First-principles data

CdTe in P42/mnm
functional: DFT (LDA)
energy of formation: -0.31 eV per atom
experiment: CdTe (ZnS type, F-43m): formation enthalpy -24.33 kcal/mol (298 K)